Simulation summary

| Compound | Symmetry | System | Functional | Remark | Result |
|---|---|---|---|---|---|
| the gas-phase dissociative electron attachment e⁻ + APTES → Si(OEt)3⁻ + NH2CH2CH2CH2 | - | parent molecule: (3-aminopropyl)triethoxysilane | r2SCAN-D4//ωB97X-D3(BJ) | not checked against measurements | thermochemical threshold energy at 0 K 2.39 eV |
| amorphous oxide with a metal composition of In:Ga:Zn = 5:1:6 | - | O vacancy (charge +1; the missing O was bonded to 2 In, 1 Ga and 1 Zn; nearest metals Ga at 1.8 Å, In at 2.0 Å, Zn at 2.4 Å, In at 2.7 Å and In at 3.6 Å) | r²SCAN | not checked against measurements; a learned potential made the glass; this form is never the stable one in HSE06 | standard deviation of the whole ESR pattern from In, Ga and H hyperfine splittings 84.7 mT; standard deviation of the whole ESR pattern from In, Ga and H hyperfine splittings (without the nucleus that adds most) 47.6 mT; participation ratio of the spin (as a share of a cell of about 160 atoms) 0.059 |
| splitting of the cyclic adsorbate CH2CHCHCHCHCH into adsorbed C6H6 and one hydrogen adatom on the (10-15) face of ruthenium | - | - | RPBE//rev-vdW-DF2 | - | activation barrier from the adsorbed reactant 0.55 eV |
| diffusion of manganese along the Σ3 (111)[1-10] symmetrical tilt grain boundary in face-centered cubic copper | - | - | r²SCAN | this method missed its lab check | activation energy including any defect formation (along [1-10]) 1.85 eV; activation energy including any defect formation (along [11-2]) 1.85 eV; activation energy in the easiest direction minus the bulk's -0.03 eV; activation energy in the easiest direction minus the bulk's, plus the segregation energy -0.02 eV |
| free-standing HfO2 slab (parent phase: monoclinic P21/c, orientation: (111), cation layers: 5) | - | after adsorption of 3 NH3 per 49 Å² on each of the two surfaces | one-shot HSE06 on r2SCAN+rVV10 orbitals and geometries | not checked against measurements; sensitive to the arrangement of H; the k-mesh can miss a band edge | ionisation energy (mean of both faces) 5.20 eV; electron affinity (mean of both faces) 0.69 eV; theoretical band gap (counting any surface states) 4.5 eV |
| amorphous ternary oxide containing indium and zinc in a mole ratio of 1 to 2 | - | Zn atom (bonded to 4 O; 2.54 Å from the defect) at an O vacancy (charge 0; the missing O was bonded to 2 In and 3 Zn; nearest metals Zn at 2.0 Å, In at 2.0 Å, Zn at 2.1 Å, In at 2.2 Å and Zn at 2.5 Å) | HSE06 on r2SCAN geometries | such values missed their lab check; a learned potential made the glass; it may ionize in a larger cell | quadrupole coupling C_Q of ⁶⁷Zn 14.3 MHz |
| Pt3Sb | I4/mmm | crystal structure from r2SCAN | LAK + Boltzmann transport with a constant mean free path | the same calculation in r2SCAN missed its lab check; so anisotropic that a polycrystal's value can lie far from the mean | ordinary weak-field Hall coefficient at 295 K (negative if electron-like) (field along a) 21.0 ×10⁻¹⁰ m³/C; ordinary weak-field Hall coefficient at 295 K (negative if electron-like) (field along c) 8.87 ×10⁻¹⁰ m³/C; ordinary weak-field Hall coefficient at 295 K (negative if electron-like) (averaged over directions) 17.0 ×10⁻¹⁰ m³/C |
| gaseous ZnCl(O2CH) | - | name: chloro(formato)zinc | ωB97M-V without VV10//ωB97X-D3(BJ) | - | dipole moment 2.51 D |
| gaseous SnClBr2 | - | name: dibromochlorotin | CCSD(T)//ωB97X-D3(BJ) | not checked against measurements | vertical ionization energy 9.17 eV; adiabatic ionization energy 8.35 eV; vertical electron affinity 3.36 eV; adiabatic electron affinity 4.09 eV; anion vertical detachment energy 4.51 eV |
| Mo | Im-3m | freestanding NW (wire axis ∥ [111], D = 1.18 nm), 19 atoms/cell | PBEsol on rescaled r2SCAN geometries | this method missed its lab check on elements' work functions | work function 4.40 eV |
| clean tantalum (110) surface | - | ordered monolayer of the thiol C6H6S (R-SH → RS* + ½ H2, R = phenyl), Γ = 3.72 molecules nm⁻², 2/cell | rev-vdW-DF2 | this kind of calculation missed its lab check; a packing with broken molecules is lower, so the layer may not last | monolayer thickness (from the uncoated surface's top atom to the molecules', not counting H) 5.1 Å |
| the reaction SiH3SiH2SiH2* → SiH3SiH2* + SiH2* on Ni/Si-terminated NiSi(111) | - | - | harmonic transition-state theory on optB88-vdW//rev-vdW-DF2 | the same calculation in rev-vdW-DF2 missed its lab check on barriers; the surface itself rearranges | log10 of the forward rate constant in s⁻¹ (200 °C) 6.1; log10 of the forward rate constant in s⁻¹ (300 °C) 7.1; log10 of the forward rate constant in s⁻¹ (400 °C) 7.8; log10 of the backward rate constant in s⁻¹ (300 °C, per site at unit coverages) 0.9 |